Simulation summary

When the (110) surface of TiP₂S₆ in Fdd2 is calculated with r²SCAN+rVV10, the E_vac − E_VBM is 6.19 eV. We ran DFT (r2SCAN) on Nb₃Si₂ in P4/mbm and found that its magnetic moment is 0.00 μ_B/atom. We ran DFT (r2SCAN) on C36 ZrFe2 in P63/mmc and found that its density is 7.50 g/cm^3, its energy relative to competing phases is -79 meV atom⁻¹, its cohesive energy of the solid is 5.20 eV per atom and its DOS at E_F is 0.61 per eV per atom. When ZrFe2 (Fd-3m) is measured, the density is 7.7 g/cm³. When CoGa2 in I4/mcm is calculated with r²SCAN+rVV10, the computed bandgap is 0.00 eV. We ran PBEsol+DMFT at 600 K with a fixed double counting, paramagnetic on Sc₂TiRh₅B₂ in P4/mbm and found that its computed paramagnetic-phase band gap from dynamical mean-field theory is 0.0 eV, its m*/m_DFT from DMFT is 1.11, its Sommerfeld parameter γ per f.u. in dynamical mean-field theory (DMFT) is 5.7 mJ/(mol K²), its instantaneous on-site magnetic moment m_inst (DMFT) is 1.535 Bohr magnetons and its long-time μ_loc (DMFT) is 0.06 Bohr magnetons. When PbVF₆ in P1̄ is calculated with hybrid DFT (HSE06), the computed lowest direct bandgap is 3.09 eV. When YTi₂O₅ in Pmn2₁ is calculated with r²SCAN+U, the maximum local magnetic moment is 0.59 Bohr magnetons and the magnetisation μ_0M is 0.00 T. When Cs₂Ni₂CoSe₄ in P1̄ is calculated with hybrid DFT (HSE06), the enthalpy of formation is -0.85 eV per atom. We ran DFT (r2SCAN) on ZrV in Fd3̄m and found that its tensile strain at maximum stress is 32 % and its theoretical tensile strength along a cube axis is 20.7 GPa. When Pt₃Pb₂Se₂ in R3̄m (treated as non-magnetic) is calculated with r²SCAN+rVV10, the computed bandgap is 0.00 eV. When Ba₅Sb₄ in Cmce is calculated with diffusion Monte Carlo on cohesion (with LDA's fixed nodes), the cohesive energy E_coh from diffusion quantum Monte Carlo is 3.45 eV per atom. When Ti6TlSb in Pm-3 is calculated with DFT (r2SCAN), the V/N is 18.0 Å³/atom. When Ba₂AgO₃ in Immm is calculated with hybrid DFT (HSE06), the computed lowest direct bandgap is 1.31 eV. We ran DFT (r2SCAN) on MgTi₅N₆ in C2/m and found that its modulus of rigidity (G) is 201 GPa and its tensile modulus is 485 GPa. When RbAg₂I₃ in Cmcm is calculated with r²SCAN+rVV10, the density is 5.00 g/cm^3, the energy relative to competing phases is 12 meV atom⁻¹ and the cohesive energy of the solid is 2.67 eV per atom. When VSe₅ in Cmcm is calculated with r²SCAN+rVV10, the maximum local magnetic moment is 1.22 Bohr magnetons, the magnetisation μ_0M is 0.00 T, the magnitude of the spin polarization at the Fermi level is 0.00 % and the energetic preference for ferromagnetism over the lowest-lying alternative ordering is -9 meV per magnetic atom. We ran DFT (r2SCAN) on Mn₂ZnN in Cmcm and found that its density is 6.67 g/cm^3, its energy relative to competing phases is 16 meV atom⁻¹, its cohesive energy of the solid is 3.57 eV per atom and its DOS at E_F is 0.22 per eV per atom. We ran derived from r²SCAN and from diffusion Monte Carlo on cohesion (with LDA's fixed nodes) on Al2O3 in Pbcn and found that its volumetric cohesive energy E_coh/V calculated with diffusion QMC is 0.763 eV/Å³. We ran the RPA on formation and cohesion (on r²SCAN's orbitals) on α-quartz SiO₂ in P3₂21 and found that its cohesive energy in the random-phase approximation is 6.18 eV per atom and its E_f (RPA) is -3.06 eV per atom. When it is measured, the cohesive energy is 1851 kJ/mol (quartz, 0 K) and the formation enthalpy is -910.94 kJ/mol (alpha, 298 K). When La₄Ni₃Pb₄ in R3 is calculated with DFT (r2SCAN), the density is 8.89 g/cm^3, the energy relative to competing phases is 205 meV atom⁻¹, the cohesive energy of the solid is 4.11 eV per atom and the DOS at E_F is 0.70 per eV per atom. We ran AFQMC on cohesion (with the RPA's size correction) on AuSiP in R3m and found that its E_coh (AFQMC) is 4.16 eV per atom and its ratio of the correlation contribution to the total cohesive energy is 49.3 %. We ran r²SCAN+rVV10 on Li₂BaSiTe₄ in I4̄2m and found that its magnetic moment is 0.00 μ_B/atom. We ran DFT (r2SCAN) on MnP-type IrSi in Pnma and found that its computed bandgap is 0.00 eV. We ran r²SCAN+U on Fe₄O₅ in Cmcm and found that its maximum local magnetic moment is 3.96 Bohr magnetons, its magnetisation μ_0M is 0.00 T and its energetic preference for ferromagnetism over the lowest-lying alternative ordering is -86 meV per magnetic atom.